Computed values

freestanding (001)-oriented ZrO₂ thin film 2 cation layers thick, cut from the ferroelectric orthorhombic Pca2_1 phase, [001] polar axis, F⁻ ions added on the positive face and oxygen replaced with fluorine on the negative, 1 per face per 27 Å², face polarity from the unrelaxed cut; r²SCAN+rVV10 (remark: not checked against measurements; the film left that phase as it relaxed, and what it became depends on the search; rough, as the bare film leaves this phase); total-energy change from the pristine slab per charge pair introduced at the surfaces, with HF as reactant and H₂O as product (negative = exothermic) -1.905 eV